DFT results

According to transition-state theory on ωB97M-V//r2SCAN+rVV10, the reaction O-H* + Ru(EtCp)2 → O-Ru(EtCp)* + EtCpH (Ru(EtCp)2 = bis(ethylcyclopentadienyl)ruthenium) at a full inhibitor layer of (diethylamino)trimethylsilane (bound by SiMe3(NEt2) + H* → SiC3H9* + C4H11N; 0.7 per nm²) on methylated a-SiO$_2$ slab modeling SiOCH, bearing 2.8 Si-CH$_3$ groups and 1.4 OH groups per nm² (1.45 nm² supercell, gas pressure 10 Pa) (remark: not checked against measurements; one patch of a glass that a learned potential made; the slab may have a lower form; with estimated vibrations) has a base-10 logarithm of the per-site net rate in s⁻¹ at 150 °C, assuming no competing reactions of -24.5, a base-10 logarithm of the per-site net rate in s⁻¹ at 250 °C, assuming no competing reactions of -20.0 and a base-10 logarithm of the per-site net rate in s⁻¹ at 350 °C, assuming no competing reactions of -17.0.

According to transition-state theory on optB88-vdW//r2SCAN+rVV10, the reaction N-H* + MoO2Cl2 → N-MoO2Cl* + HCl at a full inhibitor layer of CF3C2H4SH (bound by CF3C2H4SH + NH2* → C3H4SF3* + NH3; 3.4 per nm²), less one molecule per cell, on amorphous Si3N4 with 4.3 NH2 and 4.3 NH per nm² (1.16 nm² cell, gas at 10 Pa) (remark: not checked against measurements; a lower path may exist; its edge-sharing tetrahedra may be unusually reactive; one patch of a glass that a learned potential made; the reference layer relaxed to a lower form; the slab has a lower form; with estimated vibrations) has a base-10 logarithm of the per-site net rate in s⁻¹ at 250 °C, assuming no competing reactions of -2.5, a base-10 logarithm of the per-site net rate in s⁻¹ at 400 °C, assuming no competing reactions of -2.1 and a base-10 logarithm of the per-site net rate in s⁻¹ at 550 °C, assuming no competing reactions of -1.9.

At the transition-state theory on optB88-vdW//r2SCAN+rVV10 level, the reaction C6H17N2Si* + NH3 → SiMe2(NMe2)2 + NH2* at a full inhibitor layer of bis(dimethylamino)dimethylsilane (bound by SiMe2(NMe2)2 → SiC6H17N2* + ½ H2; 1.9 per nm²) on bare Ru(0001) (1.57 nm² cell, gas at 10 Pa) (remark: r2SCAN+rVV10 missed its lab check on layers' densities and losses; the loss may only thin the layer; the reference surface relaxed to a lower form) shows a base-10 logarithm of the per-site net rate in s⁻¹ at 150 °C, assuming no competing reactions of -6.0, a base-10 logarithm of the per-site net rate in s⁻¹ at 250 °C, assuming no competing reactions of -4.6, a base-10 logarithm of the per-site net rate in s⁻¹ at 350 °C, assuming no competing reactions of -3.7 and a base-10 logarithm of the per-site net rate in s⁻¹ at 450 °C, assuming no competing reactions of -3.0.

According to transition-state theory on ωB97M-V//r2SCAN+rVV10, the reaction O-H* + Hf(MeCp)2Me(OMe) → O-Hf(MeCp)2Me* + MeOH (Hf(MeCp)2Me(OMe) = methoxo(methyl)bis(methylcyclopentadienyl)hafnium) at a full inhibitor layer of acetylacetone (enol) (bound by Hacac + OH* → C5H7O2* + H2O; 3.3 per nm²), less one molecule per cell, on amorphous HfO$_2$ surface with an OH density of 6.7 nm⁻² (1.19 nm² supercell, gas pressure 10 Pa) (remark: not checked against measurements; a spectator ligand has slipped on or left its metal; a surface atom is drawn up, over an unknown barrier; one patch of a glass that a learned potential made; with estimated vibrations) has a base-10 logarithm of the per-site net rate in s⁻¹ at 150 °C, assuming no competing reactions of -21.6, a base-10 logarithm of the per-site net rate in s⁻¹ at 250 °C, assuming no competing reactions of -18.3 and a base-10 logarithm of the per-site net rate in s⁻¹ at 350 °C, assuming no competing reactions of -16.0.

At the transition-state theory on optB88-vdW//r2SCAN+rVV10 level, the reaction AlMe3 → C3H8Al* + H* (by C-H scission; AlMe3 = trimethylaluminium) at a full inhibitor layer of acetic acid (bound by AcOH → C2H3O2* + ½ H2; 7.4 per nm²) on clean (110) facet of W (1.48 nm² supercell, gas pressure 10 Pa) (remark: not checked against measurements; assumes that the H is carried off; the inhibitors move aside, over an unknown barrier; with estimated vibrations) shows a base-10 logarithm of the per-site net rate in s⁻¹ at 150 °C, assuming no competing reactions of -32.7, a base-10 logarithm of the per-site net rate in s⁻¹ at 250 °C, assuming no competing reactions of -26.6 and a base-10 logarithm of the per-site net rate in s⁻¹ at 350 °C, assuming no competing reactions of -22.6.

At the transition-state theory on ωB97M-V//r2SCAN+rVV10 level, the reaction O-[C3H9Si]* + Ru(EtCp)2 → O-Ru(EtCp)* + [C3H9Si]EtCp (Ru(EtCp)2 = bis(ethylcyclopentadienyl)ruthenium) at a full inhibitor layer of (dimethylamino)trimethylsilane (bound by SiMe3(NMe2) + H* → SiC3H9* + C2H7N; 2.7 per nm²), less one molecule per cell, on amorphous Al$_2$O$_3$ surface with an OH density of 7.2 nm⁻² (1.11 nm² supercell, gas pressure 10 Pa) (remark: not checked against measurements; one patch of a glass that a learned potential made; the slab has a lower form; with estimated vibrations) shows a base-10 logarithm of the per-site net rate in s⁻¹ at 150 °C, assuming no competing reactions of -41.1, a base-10 logarithm of the per-site net rate in s⁻¹ at 250 °C, assuming no competing reactions of -32.6 and a base-10 logarithm of the per-site net rate in s⁻¹ at 350 °C, assuming no competing reactions of -26.8.